DFT results

Within r2SCAN+rVV10, reconstructed SrO-terminated tetragonal SrTiO3(001) after hydroxylation, with bridging OH on two Sr and lattice OH, in which 0.8 OH per nm² have been replaced by Cl (1.21 nm² slab cell) (remark: from a provisional projection) is found to have an ICOHP(Cl-Sr), mean for added Cl bonded to 2 Sr of -0.95 eV and a mean chlorine–strontium bond order (ICOBI) for added chlorine bound to 2 Sr of 0.14.